- half-Heusler TiFeTe: r²SCAN+rVV10 cell volume per atom 16.5 Å³/atom
- Ti4CN (P2_1/c): r²SCAN+rVV10, for the best-conducting or the mean polarisation (remark: above a zero of ε1 at 1.58 eV that is too damped to count) lowest plasmon energy (best-conducting or mean polarization) 15.14 eV
- Cr2Mg3O7 (Cmc2_1): r²SCAN+U mass density 4.19 g/cm³, energy above the convex hull of competing phases 108 meV atom⁻¹
- Sc2GeP (I41/amd): r²SCAN rigidity modulus 24 GPa, tensile modulus 66 GPa